compound & space group & functional & remark & enthalpy of mixing ΔH$_{mix}$ from the R3m end members InSe and InS [meV/atom] \\
\hline
In4Se3S & R3m & MACE-MPA-0+D3(BJ) (machine-learned potential) & doubtful: the cell and its end members may not have kept one structure & 7.822 \\